B2GP-PLYP-D3(BJ)//ωB97X-D3(BJ) gives fragmentation of the vapor-phase TiCl4(py) complex on electron capture into a TiCl4⁻ ion and a pyridine molecule (py: pyridine) (remark: not checked against measurements) a thermochemical threshold Eth(0 K) of -1.91 eV.
B2GP-PLYP-D3(BJ)//ωB97X-D3(BJ) predicts that the gas-phase dissociative electron attachment e⁻ + Mo(PMe3)2 → Mo(PMe3)⁻ (as loosely held pieces) + PMe3 (remark: not checked against measurements) has a thermochemical threshold Eth(0 K) of 0.99 eV.
r²SCAN-D4//ωB97X-D3(BJ) predicts that the gas-phase dissociative electron attachment e⁻ + YH(tBu)2 → YH(tBu) + tBu⁻ (remark: not checked against measurements) has a thermochemical threshold Eth(0 K) of 2.47 eV.
CCSD(T)//ωB97X-D3(BJ) gives the gas-phase dissociative electron attachment e⁻ + Ge(allyl)2 → Ge(allyl)⁻ + allyl (remark: not checked against measurements) a thermochemical threshold Eth(0 K) of 1.32 eV.
CCSD(T)//ωB97X-D3(BJ) predicts that the gas-phase dissociative electron attachment e⁻ + MoCpH(CO) → MoH(CO) + Cp⁻ (remark: not checked against measurements; some of this molecule's thresholds have a large triples correction) has a thermochemical threshold Eth(0 K) of 2.44 eV.
ωB97M-V//ωB97X-D3(BJ) gives the gas-phase ion-pair formation e⁻ + TiF2(NMe2)2 → TiF2(NMe2)⁻ + NMe2⁺ (rearranged) + e⁻ (remark: not checked against measurements; a ground state's spin is unsure) a thermochemical threshold Eth(0 K) of 8.26 eV.
PBE0-D3(BJ)//ωB97X-D3(BJ) gives the gas-phase ion-pair formation e⁻ + SbH2(NEt2) → SbH2⁻ + NEt2⁺ (rearranged) + e⁻ (remark: not checked against measurements) a thermochemical threshold Eth(0 K) of 5.75 eV.
B2GP-PLYP-D3(BJ)//ωB97X-D3(BJ) gives the gas-phase dissociative ionization e⁻ + TaCl4(hfac) → TaCl4⁺ + hfac + 2 e⁻ (hfac: hexafluoroacetylacetonato) (remark: not checked against measurements) a thermochemical threshold Eth(0 K) of 11.61 eV.
CCSD(T)//ωB97X-D3(BJ) gives the gas-phase dissociative ionization e⁻ + MoEtCl4 → MoEtCl3 + Cl⁺ + 2 e⁻ (remark: not checked against measurements; some of this molecule's thresholds have a large triples correction) a thermochemical threshold Eth(0 K) of 15.10 eV.
B2GP-PLYP-D3(BJ)//ωB97X-D3(BJ) predicts that the gas-phase dissociative ionization e⁻ + Se(OiPr)2 → Se(OiPr) + OiPr⁺ (rearranged) + 2 e⁻ (remark: not checked against measurements) has a thermochemical threshold Eth(0 K) of 8.08 eV.
CCSD(T)//ωB97X-D3(BJ) gives the gas-phase dissociative ionization e⁻ + ZnMe(SiCl3) → Zn(SiCl3)⁺ + CH3 + 2 e⁻ (remark: not checked against measurements) a thermochemical threshold Eth(0 K) of 10.37 eV.
ωB97M-V//ωB97X-D3(BJ) predicts that the gas-phase dissociative electron attachment e⁻ + Co(CO)2(NO)(py) → Co(CO)2(py)⁻ + NO (py: pyridine) (remark: not checked against measurements; spin-contaminated; a ground state's spin is unsure) has a thermochemical threshold Eth(0 K) of 1.15 eV.
r²SCAN-D4//ωB97X-D3(BJ) predicts that the gas-phase dissociative ionization e⁻ + Rh(NMe2) → Rh + NMe2⁺ (rearranged) + 2 e⁻ (remark: not checked against measurements; a ground state's spin is unsure; an atom's spin-orbit lowering may be too small) has a thermochemical threshold Eth(0 K) of 8.24 eV.
B2GP-PLYP-D3(BJ)//ωB97X-D3(BJ) predicts that the gas-phase dissociative ionization e⁻ + IrCp(CO)(NCMe) → IrCp(NCMe) + CO⁺ + 2 e⁻ (NCMe: acetonitrile) (remark: not checked against measurements) has a thermochemical threshold Eth(0 K) of 15.88 eV.
B2GP-PLYP-D3(BJ)//ωB97X-D3(BJ) predicts that the gas-phase dissociative ionization e⁻ + ScCp2H → ScCpH⁺ + Cp + 2 e⁻ (remark: not checked against measurements) has a thermochemical threshold Eth(0 K) of 10.49 eV.
B2GP-PLYP-D3(BJ)//ωB97X-D3(BJ) gives the gas-phase dissociative ionization e⁻ + As(NH2)(NHtBu)2 → As(NH2)(NHtBu) + NHtBu⁺ (rearranged) + 2 e⁻ (remark: not checked against measurements) a thermochemical threshold Eth(0 K) of 7.67 eV.